{"compound": "Rb2PuAs2O6", "space_group": "P-3m1", "method": "r2SCAN+U", "average volume per atom [A^3/atom]": 20.7}
{"compound": "MgZrCdTl", "space_group": "Pmmm", "method": "r²SCAN", "average volume per atom [A^3/atom]": 21.5}